Computed values

Compound & Space group & Case & Functional & Substitution energy E$_{sub}$ [eV] \\
\hline
V$_{4}$AlSe$_{8}$ & F$\bar{4}$3m & substitutional Ti on the vanadium site (Ti$_{V}$), sublattice concentration 1/8 & PET-OMat-S (machine-learned potential) & -1.1 \\